First-principles data

At the the study of adsorption in the RPA (on RPBE's orbitals and structures) level, the (0001) Ru$_3$Ta surface (space group P6$_3$/mmc) (sites: 2) shows an E$_{top}$ − E$_{other}$ for CO (RPA, most favorable other site) of 0.04 eV.
According to the study of adsorption in the RPA (on RPBE's orbitals and structures), the (0001) Cu$_2$Rh surface (space group P-3m1) has an E$_{top}$ − E$_{other}$ for CO (RPA, most favorable other site) of -0.05 eV and a random-phase approximation (RPA) energy of atop-bound H minus that at its lowest-energy alternative site of 0.66 eV.
According to the study of adsorption in the RPA (on RPBE's orbitals and structures), the (0001) Au$_2$Pd$_3$Pr surface (space group P6/mmm) has an E$_{top}$ − E$_{other}$ for CO (RPA, most favorable other site) of 0.22 eV.
According to the study of adsorption in the RPA (on RPBE's orbitals and structures), the (001) surface of Cu2Au3 (space group I4/mmm) has an E$_{top}$ − E$_{other}$ for CO (RPA, most favorable other site) of -0.25 eV.
At the the study of adsorption in the RPA (on RPBE's orbitals and structures) level, the (10-10) NSi$_3$Ta$_5$ surface (space group P6$_3$/mcm) shows an E$_{top}$ − E$_{other}$ for CO (RPA, most favorable other site) of 0.52 eV.
At the the study of adsorption in the RPA (on RPBE's orbitals and structures) level, the (110) surface of TiMoAs2 (space group Pmc21) (sites: 2) shows an E$_{top}$ − E$_{other}$ for CO (RPA, most favorable other site) of -0.11 eV.
According to the study of adsorption in the RPA (on RPBE's orbitals and structures), the (100) B19 IrMo surface has an E$_{top}$ − E$_{other}$ for CO (RPA, most favorable other site) of -0.32 eV.
According to the study of adsorption in the RPA (on RPBE's orbitals and structures), the (001) IrNbNi$_2$ surface (space group Cmcm) (sites: 2) has an E$_{top}$ − E$_{other}$ for CO (RPA, most favorable other site) of -0.25 eV.
According to the study of adsorption in the RPA (on RPBE's orbitals and structures), the (100) B$_2$Pd$_5$ surface (space group C2/c) has an E$_{top}$ − E$_{other}$ for CO (RPA, most favorable other site) of -0.07 eV.
According to the study of adsorption in the RPA (on RPBE's orbitals and structures), the (0001) AlC$_3$Ta$_4$ surface (space group P6$_3$/mmc) has an E$_{top}$ − E$_{other}$ for CO (RPA, most favorable other site) of 0.16 eV.
At the the study of adsorption in the RPA (on RPBE's orbitals and structures) level, the (112) surface of NiIn2 (space group I4/mmm) shows an E$_{top}$ − E$_{other}$ for CO (RPA, most favorable other site) of -0.08 eV.
At the the study of adsorption in the RPA (on RPBE's orbitals and structures) level, the (0001) NiRe$_3$ surface (space group P6$_3$/mmc) shows an E$_{top}$ − E$_{other}$ for CO (RPA, most favorable other site) of -0.33 eV.
According to the study of adsorption in the RPA (on RPBE's orbitals and structures), the (10-11) Fe2P-type GePd$_2$ surface has an E$_{top}$ − E$_{other}$ for CO (RPA, most favorable other site) of -0.04 eV.
At the the study of adsorption in the RPA (on RPBE's orbitals and structures) level, the (0001) AsCTa$_2$ surface (space group P6$_3$/mmc) shows an E$_{top}$ − E$_{other}$ for CO (RPA, most favorable other site) of 0.19 eV.
According to the study of adsorption in the RPA (on RPBE's orbitals and structures), the (110) Ag$_5$InNa surface (space group I-4m2) (sites: 2) has an E$_{top}$ − E$_{other}$ for CO (RPA, most favorable other site) of -0.22 eV.
According to the study of adsorption in the RPA (on RPBE's orbitals and structures), the (001) Ge$_2$NiZr$_2$ surface (space group C2/m) has an E$_{top}$ − E$_{other}$ for CO (RPA, most favorable other site) of -0.16 eV.
At the the study of adsorption in the RPA (on RPBE's orbitals and structures) level, the (001) Ge$_2$Ir$_2$Sr surface (space group I4/mmm) shows an E$_{top}$ − E$_{other}$ for CO (RPA, most favorable other site) of -0.01 eV.